First-principles data

| compound | functional | segregation energy from the bulk [eV] | shift of the electron barrier [eV] | volume added by the dopant [Å³] |
|---|---|---|---|---|
| In for Si in plane 2 (site 4, with 1 Ti and 4 Si as neighbours) at a contact of amorphous Ti0.50Si0.50 on Si, sample 4 | r2SCAN (VASP, relaxed) | -1.04 | 0.204 | 4.51 |